Formula; Theory; E − E_start [eV]
Si: silicon with 1 F and 1 Sn added, and 3 Si removed, in charge state −1, structure 47fe9e; PBEsol; -0.26